We ran HSE06 hybrid DFT on BaSr3Zn4O8 (space group Pm) (remark: doubtful: it includes the strain energy of another functional's geometry) and found that its mixing energy relative to SrZnO2 and BaZnO2 in the Pnma structure is 8.912 meV/atom.